We ran r2SCAN on CuMnS2 (space group R3m) and found that its nearest neighbours (Cu–S) is 2.26 Å and its nearest neighbours (Mn–S) is 2.32 Å.

We ran r2SCAN on Fe4Co8Ga3Si (space group R-3m) and found that its electrons per atom (filled shells, Fe 3d) is 6.6, its band centre from the Fermi level (filled shells, Fe 3d) is -3.31 eV, its electrons per atom (filled shells, Co 3d) is 7.9, its band centre from the Fermi level (filled shells, Co 3d) is -2.21 eV, its electrons per atom (filled shells, Ga 4s) is 1.3 and its band centre from the Fermi level (filled shells, Ga 4s) is -7.85 eV.

We ran r2SCAN shifted to the HSE06 gap on GaMoO4F (space group P4/nmm) and found that its refractive index at 589 nm (across c) is 2.02 and its refractive index at 589 nm (along c) is 1.91.

When C8H7FO2 (space group P21/c) is calculated with r2SCAN+rVV10 shifted to the HSE06 gap, the onset of direct absorption at 1 per μm is 3.77 eV, the calculated onset above band gap is 0.33 eV, the onset of direct absorption at 10 per μm is 3.87 eV, the direct absorption at 589 nm is 0.00 per μm and the efficiency of an ideal solar cell 0.5 μm thick by direct absorption is 0.3 %.

When Cs2VIBr5 (space group I4mm) is calculated with r2SCAN+U+rVV10, the magnetisation is 0.038 T.

We ran r2SCAN on Mg16Al13 (space group Cm) and found that its states at the Fermi level is 0.34 per eV per atom.

We ran r2SCAN on TiFeCo4 (space group F-43m) and found that its bulk modulus is 189 GPa.

We ran r2SCAN on Fe14CoSi (space group Cmmm) and found that its states at the Fermi level per eV per atom of its element (Fe 3d) is 0.49, its states at the Fermi level per eV per atom of its element (Co 3d) is 0.24 and its states at the Fermi level per eV per atom of its element (Si 3p) is 0.25.

When LaIr2GaSn (space group P4/nmm) is calculated with r2SCAN, the states at the Fermi level is 0.67 per eV per atom.

When Remeika phase Nd3Rh4Sn13 is calculated with r2SCAN, the electrons per atom (filled shells, Sn 5p) is 2.5 and the band centre from the Fermi level (filled shells, Sn 5p) is -3.23 eV.

We ran r2SCAN on Ba4SrNb3O12 (space group Im-3m) and found that its states at the Fermi level is 0.26 per eV per atom.

We ran HSE06 on ordered SrSe0.25S0.75 (space group Pm-3m) and found that its calculated band gap is 3.33 eV.

When Zr4CoRh3 (space group Pm) is calculated with r2SCAN, the nearest neighbours (Zr–Co) is 2.53 Å and the nearest neighbours (Zr–Rh) is 2.59 Å.

When CaY5Se6 (space group C2/m) is calculated with r2SCAN, the field gradient Vzz (Ca) is -0.22 ×10²¹ V/m², the field gradient's asymmetry (Ca) is 0.09, the quadrupole coupling size (Ca) is 0.216 MHz and the highest NQR line (Ca) is 0.046 MHz.

When BiHP4O12 (space group P-1) is calculated with r2SCAN, the bulk modulus is 36 GPa.

When Hf2Rh (space group Fd-3m) is calculated with r2SCAN, the absorption of a small sphere in water (400 to 700 nm) is 12 μm²/μm³ and the absorption of a small sphere in water (700 to 1350 nm) is 4.7 μm²/μm³.